DFT results

TaNbC2 in P4/mmm, (110) face, 6.6 Å thick film
functional: PBEsol
calculated band gap Eg: 0.00 eV

Mo3WS4Se4 in R3m
functional: r2SCAN+D3(BJ)
calculated band gap Eg: 0.95 eV